At the RPBE ΔSCF on r2SCAN+rVV10 geometries level, a surface Ti atom (bonded to 8 Si, and to Cl of the adsorbate; 0.1 Å above the adsorbate-free surface's top heavy atom; one of 2 alike) beside reacted SiCl2 (split into Si (on Si and Ti) and 2 × Cl (on Ti)) on bare (001) surface of C54-TiSi2 (coverage = 0.64/nm2) (remark: its lab check passed, but had no case like this; the thin slab distorts; the surface is metastable, as it has a lower form; its calibration, in a metal, may not carry over; other products may be lower) shows a binding energy of the Ti 2p3/2 photoemission line (zero at the Fermi level, calibrated using one measured line) of 454.20 eV.
At the PBEsol ΔSCF on r2SCAN+rVV10 geometries level, a surface Ti atom (bonded to 5 N, and to Cl of the adsorbate; level with the adsorbate-free surface's top heavy atom; one of 2 alike) beside intact adsorbed SOCl2 on bare TiN(100) surface (coverage = 0.86/nm2) (remark: its lab check passed, but had no case like this; partly dissociated, with a bond stretched by over 18%; its calibration, in a metal, may not carry over; at best metastable, as a reacted form is lower) shows a binding energy of the Ti 2p3/2 photoemission line (zero at the Fermi level, calibrated using one measured line) of 454.99 eV.
According to HSE06 ΔSCF on r2SCAN+rVV10 geometries, a surface Ti atom (bonded to 3 O, and to N of the adsorbate; 0.9 Å above the adsorbate-free surface's top heavy atom) beside the adsorbed product of the step Hf(NMe2)3* → Hf(NMe2)2* + NMe2* (earlier: Hf(NMe2)4 dissociates at its bond to NMe2) on bare anatase-phase TiO2 (101) substrate (coverage = 0.86/nm2) (remark: its lab check passed, but had no case like this; its calibration, in a metal, may not carry over; the product may have lower forms; less sure, as electrons probably drifted into a level that the hole pulls down; less sure for a transition metal in a compound) has a BE(Ti 2p3/2) relative to E_vac of the surface prior to adsorption (single-line experimental calibration) of 462.38 eV.